Simulation summary

a near-interface V_Si-H defect at SiO₂ on the polar faces of 4H-SiC (d = 0.7 Å into 4H-SiC, interface 1: SiO₂/Si-face 4H-SiC(0001)) was studied in HSE06 (remark: one site in one model; shallow levels aren't counted; the passivant doesn't stay bonded at the defect; the defect moves or rebonds away from this site; includes a wider rearrangement of the stack; its depth differs with its charge; a broken-symmetry spin state), where its favored charge state with the Fermi energy at the 4H-SiC VBM equals 3 e and its lowest-formation-energy charge state at the 4H-SiC conduction band minimum equals -3 e.